| compound | space group | case | functional | remark | result |
|---|---|---|---|---|---|
| hexagonal WHfSe2Te2 | P-6m2, no. 187 | point defect Sb(Te), site fraction 1/8 | rev-vdW-DF2 | doubtful: the cells may differ in a second way, such as a distortion that only some of them made, so their differences needn't come from the stated change | density of states within about 0.4 eV of the Fermi energy 0.452 states/eV per atom |
| monoclinic MgCuZn2O4 | Pm, no. 6 | - | DFT (LDA) | doubtful | density of states within about 0.4 eV of the Fermi energy 0.397 states/eV per atom; spin polarization near the Fermi level -40.21 % |
| monoclinic Pt2Pd2GeSi3 | Pm, no. 6 | point defect Al(Ge), site fraction 1/4 | DFT (r2SCAN) | - | density of states within about 0.4 eV of the Fermi energy 0.237 states/eV per atom |
| A15 Ta3Sn | - | point defect In(Sn), doped with 25% indium | DFT (LDA) | doubtful | density of states within about 0.4 eV of the Fermi energy 1.018 states/eV per atom |